DFT results

CHF3 adsorbed on bare hexagonal La2O3(0001), coverage 0.83 per nm², intact
functional: r2SCAN+rVV10
remark: not checked against measurements
binding energy to the surface (negative if bound): -0.39 eV

HfN in Fm-3m, free-standing 0.64 nm thick (110) film, 4 atomic layers, 300 K, current along [1-10]
functional: PBEsol + non-self-consistent spin-orbit coupling on rescaled r2SCAN geometries
remark: not checked against measurements; functionals differ widely on its moments; very sensitive to the Fermi level; run without spin, though it may be magnetic
conductance per unit width in the ballistic limit (Fermi energy shifted by -0.2 eV): 4.56 G₀/nm
conductance per unit width in the ballistic limit (Fermi energy shifted by -0.1 eV): 4.27 G₀/nm
conductance per unit width in the ballistic limit (Fermi energy shifted by +0.1 eV): 9.35 G₀/nm
conductance per unit width in the ballistic limit (Fermi energy shifted by +0.2 eV): 10.8 G₀/nm

N vacancy near the pseudomorphic Al₀.₅Ga₀.₅N/GaN(0001) interface, d = 6.0 Å into Al₀.₅Ga₀.₅N from interface 1, (0001) Ga-face of GaN abutting Al₀.₅Ga₀.₅N, NN: 2 Al + 2 Ga
functional: HSE
remark: one site in one model; one charge is only metastable; this method missed its lab check
vertical charge transition level above the GaN VBM (charge +1 → 0): 3.98 eV
lattice relaxation energy following the vertical +1 → 0 transition: 0.61 eV
vertical charge transition level above the GaN VBM (charge 0 → +1): 2.63 eV
lattice relaxation energy following the vertical 0 → +1 transition: 0.74 eV
mass-weighted structural difference between the equilibrium geometries in charge states +1 and 0: 2.3 amu^½ Å

atomic Cl on the Si/Ti-terminated C54-TiSi2(131) surface, axes a < b < c, 1.4 Cl atoms/nm², most stable site
functional: BEEF-vdW on rescaled rev-vdW-DF2 geometries
remark: the same calculation in rev-vdW-DF2 missed its lab check on pure metals
chemisorption energy of Cl relative to HCl(g) − ½ H₂(g), negative if exothermic: -1.93 eV

Eu-doped polar orthorhombic HfO₂ (Pca2₁) with Eu on 18.8% of cation sites and charge-compensating vacancies on 4.69% of O sites, cell and ions relaxed to zero stress, single Hf₂₆Eu₆O₆₁ SQS cell, single-domain state, 1 along the long axis, 3 along P measured from the fluorite phase
functional: r2SCAN+rVV10
remark: not checked against measurements; the polar phase is strongly distorted; a more distorted form of the stress-free polar phase is lower; functionals disagree widely
stress-form piezoelectric constant (e33): -1.41 C/m2

interstitial carbon close to the interface of nitridated SiO₂ on the polar faces of 4H-SiC, 5.6 Å into the amorphous SiO2 from interface 2, the C face, (000-1), of 4H-SiC against nitrided SiO2, bonded to 2 O + 1 Si at charge +2, bonded to 1 O + 2 Si at charge -2, Fermi level at the VBM of 4H-SiC, against graphite
functional: r²SCAN
remark: one site in one model; not converged with the cell's size; not checked against measurements
E^f (q = +2): 3.35 eV

intermediate in the aqueous cleavage of the Hf-N bond of HfF3-NH2 (a cluster model of the oxidised surface of a nitride of Hf) by F⁻, 3 further explicit waters, etchant at 1 mol/L, a path on which the metal first binds the new group; at this point: with the bond whole and a new group other than water on the metal
functional: ωB97M-V/SMD//B3LYP-D4
Hf-N Wiberg bond order (bond to the leaving group): 0.32
intrinsic atomic orbital (IAO) charge on the Hf center: 1.83 e
IAO partial charge of the leaving nitrogen atom: -0.81 e
Wiberg bond order (WBO) of the new hafnium–oxygen bond: 0.74

a-In–Ga–Zn–O with cation ratio In:Ga:Zn = 5:1:6, O atom (bonded to 2 In and 2 Zn; 2.65 Å from the defect) at interstitial H (charge -1; as a hydroxyl; nearest metals In at 2.7 Å, Zn at 2.7 Å, Ga at 2.8 Å, Zn at 2.8 Å and Zn at 3.3 Å)
functional: LAK on r2SCAN geometries
remark: such values missed their lab check; a learned potential made the glass; it may ionize in a larger cell; metals trap two of the electrons, and in HSE06 such forms are almost never as stable as charge +1
C_Q(¹⁷O): 5.53 MHz

F added to a regular Ge-Ge bond near the nitridated GeO₂/Ge(001) interface, in the germanium, 1.1 Å away from interface 2
functional: HISS
remark: one site in one model; its rebonding leaves an atom further out short of a bond; not checked against measurements
binding energy Eb referenced to an isolated F atom, positive for a bound state, with the defect charge unchanged at +1: 4.83 eV

monoclinic HfO2 in P21/c, In on Hf's site next to interstitial Cu, charge +1, spin 1/2, about C1 symmetry, nucleus: Hf with 7 O at 2.05 to 2.22 Å and 1 Cu at 2.58 Å, 2.58 Å from the atom with the most spin
functional: HSE
remark: hardly checked against measurements for such a metal; the isotropic part lacks core polarization
¹⁷⁷Hf Fermi contact hyperfine interaction: -5.18 MHz
¹⁷⁷Hf anisotropic hyperfine parameter b (A∥ = a + 2b): -0.29 MHz

indium gallium oxide (amorphous, 2 In per 1 Ga), In atom (neighbours O at 2.06, 2.06, 2.07 and 2.17 Å; nearest metal Ga at 3.15 Å; 2.32 Å from the defect) at an O vacancy (charge +2; the missing O was bonded to 2 In and 1 Ga; nearest metals Ga at 2.0 Å, In at 2.3 Å, In at 2.6 Å, Ga at 2.9 Å and Ga at 3.7 Å)
functional: LAK on r2SCAN geometries
remark: such values missed their lab check, which had only other elements; a learned potential made the glass
C_Q (e²qQ/h) of ¹¹⁵In: 209 MHz
electric field gradient asymmetry parameter: 0.32

indium gallium oxide (amorphous, 1 In per 2 Ga), In atom (bonded to 6 O; 3.25 Å from the defect) at an O vacancy holding one H (charge -1; as H on metal; the missing O was bonded to 1 In and 3 Ga; nearest metals Ga at 1.7 Å, Ga at 1.9 Å, Ga at 2.2 Å, In at 2.5 Å and Ga at 3.4 Å)
functional: LAK on r2SCAN geometries
remark: such values missed their lab check, which had only other elements; a learned potential made the glass; it may ionize in a larger cell; metals trap two of the electrons, and in HSE06 such forms are almost never as stable as charge +1
C_Q (e²qQ/h) of ¹¹⁵In: -170 MHz